Computed values

initially clean Cu(111) surface with Cl at a coverage of 18.2 × 10¹⁴ cm⁻², recoil ejection of Cl from the surface, outermost Cl atom with 2 Cl-Cu bonds to the surface, recoil along the outward surface normal, 0.66 nm² cell, 0 K
functional: r²SCAN molecular dynamics
remark: not checked against measurements
outward kinetic energy left to the Cl once it has escaped (estimated after a recoil of 4.337 eV): 0.10 eV
outward kinetic energy left to the Cl once it has escaped (estimated after a recoil of 5.645 eV): 1.58 eV

hydroxylated α-Al2O3(0001), with 15.3 bridging OH per nm², then modified (OH replaced by Cl: 0.7 per nm²), recoil ejection of Cl from the surface, topmost Cl, bonded to 1 surface Al atom, initial velocity along the outward normal, 1.37 nm² supercell, T = 0 K
functional: r²SCAN molecular dynamics
remark: not checked against measurements; it probably comes clear as an ion, and the cost of making it neutral is counted
outward kinetic energy left to the Cl once it has escaped (estimated after a recoil of 6.358 eV): 0.11 eV